Computed values

Q: What does HSE06+D3 give for a nanosheet of Sc2Se3 (two layers, parallel, Se over a deeper Se)?
A: The conduction band minimum below the vacuum level is 4.68 eV.

Q: What does MACE-MPA-0 (machine-learned potential) give for Pd6CuAuIn2 in C2 (1 + 1 superlattice)?
A: The GH is 39.81 GPa, the modulus of elasticity (Hill average) is 108.5 GPa, the max. Γ phonon freq. (computed cell) is 187.8 cm^-1, the Poisson's ratio from the Hill-averaged bulk and shear moduli is 0.362, the polycrystalline longitudinal sound velocity is 3.998 km/s and the speed of sound (shear waves, polycrystal) is 1.859 km/s.

Task: estimate the r2SCAN+rVV10 result for TiMoS2Te2 in P3m1.
Answer: E_f -0.85 eV/atom

Task: estimate the HSEsol+SOC result for LuGe in Cmcm.
Answer: volume per atom 20.6 Å^3/atom

Q: What does MS2 give for ordered YSi1.5Ge1.5 in Amm2 (1 + 1 superlattice) (remark: doubtful: it includes the strain energy of another functional's geometry)?
A: The E_f is -0.38 eV/atom.

Task: estimate the LDA result for ZrTa3Al2 in Fmm2.
Answer: calculated band gap 0.00 eV

Task: estimate the SOGGA result for a nanosheet of Mn2SSe2 (two layers, turned 180°, Se over S).
Answer: work function 5.29 eV

Task: estimate the PBEsol result for Hf4AgHgN2 in P-3m1 (2 + 2 superlattice).
Answer: incompressibility 161 GPa